Calculated properties

ordered Pt4CoZn0.5Hg0.5 in I4/mmm, no. 139 by r2SCAN -> lowest zone-center optical phonon frequency (negative if imaginary) -71.84 cm-1
HgTi2Cl4 in C2/m, no. 12, pressurized to 0.5 GPa by LDA -> lowest zone-center optical phonon frequency (negative if imaginary) 19.83 cm-1
spinel In2CdO4 by HSE06 -> lowest zone-center optical phonon frequency (negative if imaginary) 90.12 cm-1
Ni2ZnCa2 in Immm, no. 71 by HSE06 -> lowest zone-center optical phonon frequency (negative if imaginary) 94.30 cm-1
ordered Ca0.5Sr0.5S0.5Te0.5 in R3m, no. 160 by optPBE-vdW -> lowest zone-center optical phonon frequency (negative if imaginary) 102.3 cm-1
Ga2ScLa in P4/mmm, no. 123, uniaxial strain ε = -1% along [001] by PET-MAD-S 1.6 (machine-learned potential) -> lowest zone-center optical phonon frequency (negative if imaginary) 72.25 cm-1
Ti2HfHg3N6 in C2/m, no. 12 by PBEsol -> lowest zone-center optical phonon frequency (negative if imaginary) -30.94 cm-1
SiGe2 in Pnnm by r2SCAN -> lowest zone-center optical phonon frequency (negative if imaginary) 77.08 cm-1
ZrIrAuAl in F-43m by HSE12s -> lowest zone-center optical phonon frequency (negative if imaginary) -32.09 cm-1
NdOF in P4/nmm, no. 129 by MACE-MPA-0 (machine-learned potential) -> lowest zone-center optical phonon frequency (negative if imaginary) 81.53 cm-1
MgSnP2 in I-42d, +2.4% uniaxial strain along [110] by PBEsol -> lowest zone-center optical phonon frequency (negative if imaginary) 81.77 cm-1
TiGe2C3 in P63mc by PET-MAD-S 1.6+D3(BJ) (machine-learned potential) -> lowest zone-center optical phonon frequency (negative if imaginary) 60.09 cm-1, lattice thermal conductivity (κ_xx + κ_yy + κ_zz)/3 at 300 K 106.8 W/m·K, κ_lat ⊥ c at 300 K 129.1 W/m·K, phonon thermal conductivity along the c-axis at 300 K 62.30 W/m·K, average κ_L at 300 K (isotopically pure) 213.6 W/m·K
In3Lu2La in P4/mmm, no. 123 by PET-OMat-S (machine-learned potential) -> lowest zone-center optical phonon frequency (negative if imaginary) 56.46 cm-1
rutile SnO2, uniaxial strain ε = +1.6% along [110] by BEEF-vdW -> lowest zone-center optical phonon frequency (negative if imaginary) 116.5 cm-1
paramontroseite VO2, biaxially strained by +2% in the (001) plane by PBEsol -> lowest zone-center optical phonon frequency (negative if imaginary) -58.47 cm-1
CdZnHgSe3 in Cc, no. 9, uniaxial strain ε = -2% along [010] by Stillinger-Weber (force field) -> lowest zone-center optical phonon frequency (negative if imaginary) 61.10 cm-1
Cd2Ag2Ba3As4 in P-3m1, no. 164, in the Ba3Au2Cd2As4 lattice by r2SCAN -> lowest zone-center optical phonon frequency (negative if imaginary) 35.29 cm-1
Rh5W3 in Amm2, no. 38, pressurized to 6 GPa by PET-OMat-S (machine-learned potential) -> lowest zone-center optical phonon frequency (negative if imaginary) 99.24 cm-1
ordered Ga1.5Al0.5NAs in Cm, no. 8 by r2SCAN -> lowest zone-center optical phonon frequency (negative if imaginary) 67.81 cm-1
Ti2N in P-3m1, no. 164, shear strain of +3.6% between the [11-20] and [1-100] directions by PBEsol -> lowest zone-center optical phonon frequency (negative if imaginary) 191.2 cm-1
K3H2Cl in P-3m1, no. 164 by r2SCAN -> lowest zone-center optical phonon frequency (negative if imaginary) 66.40 cm-1, orientationally averaged electronic relative permittivity ε_r,∞ 2.450, long-wavelength index of refraction (isotropic average) 1.565, refractive index difference n_e − n_o -0.001
ZrKCs2OH5 in I4mm, no. 107, uniaxial strain ε = +0.5% along [100] by PBEsol -> lowest zone-center optical phonon frequency (negative if imaginary) -105.3 cm-1, orientationally averaged electronic relative permittivity ε_r,∞ 3.332, long-wavelength index of refraction (isotropic average) 1.825
PdPtTa2 in Cmmm, no. 65 by BLYP -> lowest zone-center optical phonon frequency (negative if imaginary) 48.75 cm-1
CBrN in Pmmn, no. 59, pressurized to 6 GPa by rVV10 -> lowest zone-center optical phonon frequency (negative if imaginary) 89.03 cm-1